First-principles data

LAK predicts that NiAgCuIn (space group Pmmm, no. 47) (in the PtAgCuIn lattice) has a DOS within ~0.2 eV of E_F of 0.461 states/eV per atom, a mean magnitude of the group velocity on the Fermi surface of 6.414 10⁵ m/s, a near-E_F spin polarization of -6.23 % and a largest local spin magnetic moment μ_spin of 0.158 μB.
DFT (PBE) gives cubic BaTiO3 (external pressure of 4 GPa) (remark: doubtful: the differences between the cells may be largely numerical noise or rounding) a hole eff. mass (directional harmonic avg.) of 1.129 m₀.
DFT (PBE) predicts that Na2SiO3 (space group Cmc21, no. 36) (remark: doubtful) has a hole eff. mass (directional harmonic avg.) of 3.284 m₀.
r2SCAN meta-GGA predicts that NaNbO3 (space group Pm-3m) has an enthalpy of formation of -2.71 eV per atom. Experiment gives NaNbO3 (Pbcm) a formation enthalpy of -1315.9 kJ/mol (298 K).
DFT-LDA predicts that SiGe5 (space group I-4m2, no. 119) (external pressure of 3 GPa) has a lowest optical-branch frequency at the BZ center (negative for an imaginary mode) of 74.97 cm^-1.
DFT (PBEsol) predicts that Nb4VC5 (space group R-3m, no. 166) (+2% biaxial strain in (11-20), no Poisson relaxation) has a DOS within ~0.2 eV of E_F of 0.442 states/eV per atom, an E_strained − E_unstrained of 19.16 meV atom⁻¹ and an average in-plane stress (σ_xx + σ_yy)/2 (tensile > 0) of 13.84 GPa.
optB88-vdW predicts that In4S3Te3 (space group C2/m, no. 12) has an enthalpy of formation of -0.47 eV per atom.
DFT (PBEsol) predicts that Lu2Ge2O5 (space group P-3m1, no. 164) (external pressure of 4 GPa) has a hole eff. mass (directional harmonic avg.) of 1.438 m₀.